Within DFT (PBE), TaWCSi (#160) (+1% biaxial strain in the (0001) plane) is found to have a lattice constant a of 3.138 Å, a length of lattice vector c of 19.41 Å, a mass density of 12.19 g/cm³, a mean distance to the closest neighbouring atom of 2.283 Å, a shortest bond length from C to its first coordination sphere of 2.121 Å and a longest center-to-vertex distance in the C coordination polyhedron of 2.182 Å.